Calculated properties

Cd2HgSTe2 [Imm2, No. 44], (010) face, 6.7 Å slab by HSE06@PBE -> electron affinity 4.18 eV
Cu3PTe4 [I-42m, No. 121], substitutional cadmium on the copper site (Cd_Cu) (site 1 of 2), on 1 of 12 sublattice sites by DFT (PBEsol) -> substitution energy -0.16 eV
CuMg [P4mm, No. 99], (110) face, 4.4 Å slab by DFT (PBEsol) -> work function 3.73 eV
B4Fe2Mo [Immm, No. 71], (001) face, 6.3 Å slab by DFT (PBEsol) -> density of states within about 0.2 eV of the Fermi level 0.577 states/eV per atom, spin polarisation near the Fermi level -27.35 %, largest spin moment on one atom 1.566 μB
germanium selenide, atomically thin sheet by r2SCAN meta-GGA -> electron effective mass 0.18 m_e
MgTi [Pm-3m, No. 221], (110) face, 9.4 Å slab by r2SCAN meta-GGA -> density of states within about 0.2 eV of the Fermi level 1.308 states/eV per atom
ordered Hf0.5Zr0.5O2 [Pmmn, No. 59], (010) face, 5.4 Å slab by HSE06@PBE -> ionization potential 6.06 eV
BiCuOSe [P4/nmm, No. 129], (100) face, 3.9 Å slab by DFT-LDA -> electron affinity 3.62 eV